formula, space group, case, method, calculated E_gap [eV]
hexagonal VPdGa, P-62m, -, DFT (r2SCAN), 0.0
monoclinic Na2LaScSeS3, Pm, "(010) in-plane biaxial strain of +2%, no out-of-plane cell relaxation", hybrid DFT (HSE06), 2.9
HPbOI, C2/m, -, DD-r2SCANH, 3.6
tetragonal HfTiN2O, I4mm, "biaxial ε∥ = +0.8%, (110) plane", HSE12, 2.5